{"formula": "intermetallic ZrCdTl6", "sg": "No. 123", "xc": "r2SCAN", "mass density [g/cc]": 11.14, "E_compound − E_competing phases [meV/atom]": 118, "atomization energy per atom [eV per atom]": 2.34, "DOS at EF [per eV per atom]": 0.50}
{"formula": "MgTi2O4 (magnesium titanium oxide)", "sg": "No. 76", "xc": "r2SCAN+U", "mass density [g/cc]": 3.90, "E_compound − E_competing phases [meV/atom]": -13, "expt.": "MgTi2O4 (spinel, Fd-3m): density 4.05 g/cm³ (pycnometry)"}
{"formula": "NiPtRhIrO6", "sg": "No. 146", "xc": "r2SCAN+U", "mass density [g/cc]": 10.06, "E_compound − E_competing phases [meV/atom]": 144}
{"formula": "Ti5VGe12 (titanium vanadium germanide)", "sg": "No. 22", "xc": "r2SCAN", "mass density [g/cc]": 6.88, "E_compound − E_competing phases [meV/atom]": 72, "atomization energy per atom [eV per atom]": 4.49, "DOS at EF [per eV per atom]": 0.27}
{"formula": "Lu3Ga2Al3O12 garnet", "xc": "r2SCAN", "mass density [g/cc]": 7.17, "E_compound − E_competing phases [meV/atom]": 16, "atomization energy per atom [eV per atom]": 6.41}
{"formula": "DyS2 (dysprosium sulfide)", "sg": "No. 14", "xc": "r2SCAN+rVV10", "mass density [g/cc]": 6.35, "E_compound − E_competing phases [meV/atom]": 2, "expt.": "DyS2 (tetragonal): density 6.48 g/cm³"}
{"formula": "GaI (gallium iodide)", "sg": "No. 63", "xc": "r2SCAN+rVV10", "mass density [g/cc]": 5.15, "E_compound − E_competing phases [meV/atom]": 78, "atomization energy per atom [eV per atom]": 2.52}
{"formula": "AlTa2O6", "sg": "P42/mnm", "xc": "r2SCAN", "mass density [g/cc]": 8.37, "E_compound − E_competing phases [meV/atom]": 33, "atomization energy per atom [eV per atom]": 7.10}
{"formula": "YAM (Y4Al2O9)", "xc": "r2SCAN", "mass density [g/cc]": 4.51, "E_compound − E_competing phases [meV/atom]": 19, "atomization energy per atom [eV per atom]": 6.97, "expt.": "density 4.497 g/cm³ (ceramic, 99.5% dense, spark plasma sintered at 1800 C, Archimedes)"}
{"formula": "LiN3 (lithium nitride)", "sg": "No. 12", "xc": "r2SCAN", "mass density [g/cc]": 1.90, "E_compound − E_competing phases [meV/atom]": 52, "atomization energy per atom [eV per atom]": 4.15, "expt.": "density 1.83 g/cm³ (298 K)"}
{"formula": "PbHfCl6 (lead hafnium chloride)", "sg": "No. 84", "xc": "r2SCAN+rVV10", "mass density [g/cc]": 4.43, "E_compound − E_competing phases [meV/atom]": -10, "atomization energy per atom [eV per atom]": 4.11}
{"formula": "BaCu2Sb4 (barium copper antimonide)", "sg": "No. 70", "xc": "r2SCAN+rVV10", "mass density [g/cc]": 6.25, "E_compound − E_competing phases [meV/atom]": 98, "atomization energy per atom [eV per atom]": 3.40, "DOS at EF [per eV per atom]": 0.29}
{"formula": "KMgPO4", "sg": "No. 4", "case": "ISPIN = 1", "xc": "r2SCAN", "mass density [g/cc]": 2.59, "atomization energy per atom [eV per atom]": 5.19}
{"formula": "CuAmO2 (copper americium oxide)", "sg": "No. 166", "xc": "r2SCAN+U", "mass density [g/cc]": 8.35, "E_compound − E_competing phases [meV/atom]": 132}
{"formula": "NaPb2Mn2V3O12", "sg": "No. 142", "xc": "r2SCAN+U", "mass density [g/cc]": 5.58, "E_compound − E_competing phases [meV/atom]": -16}
{"formula": "cubic CsFeO2", "xc": "r2SCAN+U", "mass density [g/cc]": 4.71, "E_compound − E_competing phases [meV/atom]": 23}
{"formula": "PaNTe", "sg": "No. 129", "xc": "r2SCAN+D4", "mass density [g/cc]": 9.39, "E_compound − E_competing phases [meV/atom]": -178}
{"formula": "NdCuO3 (neodymium copper oxide)", "sg": "No. 167", "xc": "r2SCAN+U", "mass density [g/cc]": 7.58, "E_compound − E_competing phases [meV/atom]": 38}
{"formula": "monoclinic LiBO2", "xc": "r2SCAN+rVV10", "mass density [g/cc]": 2.27, "atomization energy per atom [eV per atom]": 5.97, "expt.": "density 2.18 g/cm³"}
{"formula": "Tl6WO12 (thallium tungsten oxide)", "sg": "No. 148", "xc": "r2SCAN", "mass density [g/cc]": 10.27, "atomization energy per atom [eV per atom]": 3.98}
{"formula": "NaPbAt3", "sg": "No. 44", "xc": "r2SCAN+rVV10", "mass density [g/cc]": 6.83, "E_compound − E_competing phases [meV/atom]": 37}
{"formula": "SrBeI4", "sg": "I41/a", "xc": "r2SCAN+rVV10", "mass density [g/cc]": 4.72, "E_compound − E_competing phases [meV/atom]": 57, "atomization energy per atom [eV per atom]": 3.16}
{"formula": "CsK2P (cesium potassium phosphide)", "sg": "No. 225", "xc": "r2SCAN+rVV10", "mass density [g/cc]": 3.09, "E_compound − E_competing phases [meV/atom]": 1, "atomization energy per atom [eV per atom]": 1.90}
{"formula": "BeGeB22As24", "sg": "No. 111", "xc": "r2SCAN+rVV10", "mass density [g/cc]": 5.21, "E_compound − E_competing phases [meV/atom]": 35, "atomization energy per atom [eV per atom]": 4.68}
{"formula": "ZnSnAsP", "sg": "I212121", "xc": "r2SCAN", "mass density [g/cc]": 5.04, "E_compound − E_competing phases [meV/atom]": 5, "atomization energy per atom [eV per atom]": 3.00}
{"formula": "Cs12Cu5V6O24 (cesium copper vanadium oxide)", "sg": "No. 12", "xc": "r2SCAN+U", "mass density [g/cc]": 4.11, "E_compound − E_competing phases [meV/atom]": 34}
{"formula": "BiCdO2F", "sg": "No. 62", "xc": "r2SCAN+rVV10", "mass density [g/cc]": 7.66, "E_compound − E_competing phases [meV/atom]": 55, "atomization energy per atom [eV per atom]": 3.77}
{"formula": "Na4Cu6O5 (sodium copper oxide)", "sg": "No. 159", "xc": "r2SCAN+U", "mass density [g/cc]": 4.42, "E_compound − E_competing phases [meV/atom]": 47}
{"formula": "MnS", "sg": "P63/mmc", "xc": "r2SCAN+U", "mass density [g/cc]": 4.07, "E_compound − E_competing phases [meV/atom]": 34, "expt.": "MnS (α, cubic, Fm-3m): density 4 g/cm³ (298 K)"}
{"formula": "ZnSnSb2 (zinc tin antimonide)", "sg": "No. 155", "xc": "r2SCAN", "mass density [g/cc]": 4.49, "E_compound − E_competing phases [meV/atom]": 187, "atomization energy per atom [eV per atom]": 2.38, "DOS at EF [per eV per atom]": 0.03, "expt.": "ZnSnSb2 (sphalerite, F-43m): density 5.67 g/cm³"}
{"formula": "intermetallic DyZnGa", "sg": "No. 186", "xc": "r2SCAN", "mass density [g/cc]": 8.35, "E_compound − E_competing phases [meV/atom]": -64, "DOS at EF [per eV per atom]": 0.12}
{"formula": "CdO2 (cadmium oxide)", "sg": "No. 64", "xc": "r2SCAN", "mass density [g/cc]": 6.56, "atomization energy per atom [eV per atom]": 2.80}